Simulation summary

Li$_6$ZnCl$_8$ (No. 225) was studied in Boltzmann equation in the hybrid HSE06, where its mean ratio of phonon linewidth to phonon frequency at 300 K from the Boltzmann equation with HSE06 force constants equals 24.10 %.
Within Boltzmann equation in the hybrid HSE06, stannite Cu$_2$FeSnTe$_4$ (temperature: 300) is found to have a mean ratio of phonon linewidth to phonon frequency at 300 K from the Boltzmann equation with HSE06 force constants of 1.32 %.
Hg2ZnSe3 (Imm2) (temperature: 300) was studied in Boltzmann equation in the hybrid HSE06, where its mean ratio of phonon linewidth to phonon frequency at 300 K from the Boltzmann equation with HSE06 force constants equals 4.70 % and its relative coherence contribution to the lattice thermal conductivity at 300 K (BTE, HSE06) equals 6.56 %.
Within Boltzmann equation in the hybrid HSE06, ZnMnTe$_2$ (No. 115) (temperature: 300) is found to have a mean ratio of phonon linewidth to phonon frequency at 300 K from the Boltzmann equation with HSE06 force constants of 1.10 % and a relative coherence contribution to the lattice thermal conductivity at 300 K (BTE, HSE06) of 0.00 %.
orthorhombic La$_2$TiO$_5$ (temperature: 300) was studied in Boltzmann equation in the hybrid HSE06, where its mean ratio of phonon linewidth to phonon frequency at 300 K from the Boltzmann equation with HSE06 force constants equals 4.04 % and its relative coherence contribution to the lattice thermal conductivity at 300 K (BTE, HSE06) equals 18.29 %.
Within Boltzmann equation in the hybrid HSE06, Y$_5$CuS$_4$ (No. 87) (temperature: 300) is found to have a mean ratio of phonon linewidth to phonon frequency at 300 K from the Boltzmann equation with HSE06 force constants of 0.70 % and a relative coherence contribution to the lattice thermal conductivity at 300 K (BTE, HSE06) of 0.71 %.
Within Boltzmann equation in the hybrid HSE06, MgTa$_4$VO$_{12}$ (No. 1) (temperature: 300) is found to have a mean ratio of phonon linewidth to phonon frequency at 300 K from the Boltzmann equation with HSE06 force constants of 1.90 % and a relative coherence contribution to the lattice thermal conductivity at 300 K (BTE, HSE06) of 5.03 %.
LiMnVO$_4$ (No. 91) (temperature: 300, grain: 50) was studied in Boltzmann equation in the hybrid HSE06, where its mean ratio of phonon linewidth to phonon frequency at 300 K from the Boltzmann equation with HSE06 force constants equals 6.78 % and its relative coherence contribution to the lattice thermal conductivity at 300 K (BTE, HSE06) equals 37.18 %.